{"formula": "NiCa₂P", "sg": "Amm2", "xc": "DFT-PBEsol", "incompressibility [GPa]": 56}
{"formula": "Au₅Y", "sg": "P-62m", "xc": "DFT-r2SCAN", "theoretical band gap [eV]": 0.00}
{"formula": "LuLa₃S₄TeSe", "sg": "P1", "xc": "DFT-HSE06", "cell volume per atom [Å3/atom]": 32.8}
{"formula": "GaNaSiO₄", "sg": "I-4", "xc": "DFT (LDA)", "formation enthalpy [eV/atom]": -2.63}
{"formula": "ordered Mg₀.₇₅Zn₀.₂₅Se", "sg": "R-3m", "case": "at 5 GPa", "xc": "DFT-r2SCAN", "a-axis lattice constant [Å]": 3.761, "cell parameter along the c axis [Å]": 36.83, "density [g/cm³]": 5.016, "average distance from each atom to its closest neighbor [Å]": 2.651, "shortest bond length from Se to its first coordination sphere [Å]": 2.626, "maximum distance from Se to its first-shell neighbors [Å]": 2.678}
{"formula": "BiLa₄SbO₄", "sg": "Cmmm", "xc": "DFT-r2SCAN", "formation enthalpy [eV/atom]": -2.95}
{"formula": "AuAgY₂Sr₂Se₆", "sg": "Amm2", "xc": "DFT-HSE06", "remark": "without LO-TO splitting", "highest optical phonon frequency at Γ [cm-1]": 192}
{"formula": "Zn₂Sr₂Sb₂O", "sg": "P6₃/mmc", "xc": "AM05", "cell volume per atom [Å3/atom]": 23.9}
{"formula": "Cd₂PbRb₂S₄", "sg": "C2/m", "xc": "HISS", "theoretical minimum direct band gap [eV]": 3.067, "hole effective mass m_h* harmonically averaged over directions [m0]": 1.078}
{"formula": "Na₃Fr₂ICl₄", "sg": "Cm", "xc": "DFT-PBEsol", "formation enthalpy [eV/atom]": -1.76}
{"formula": "AgSrTeCl", "sg": "P4/nmm", "xc": "DFT-PBEsol", "formation enthalpy [eV/atom]": -1.40}
{"formula": "PdPt₆Mg", "sg": "Fm-3m", "xc": "PET-OMAD-S (machine-learned potential)", "Voigt–Reuss–Hill shear modulus [GPa]": 78.48, "modulus of elasticity (Hill average) [GPa]": 211.9, "elastic stiffness constant C11 [GPa]": 301.2, "elastic stiffness constant C12 [GPa]": 202.3, "elastic stiffness constant C44 [GPa]": 107.0, "ν_VRH": 0.350}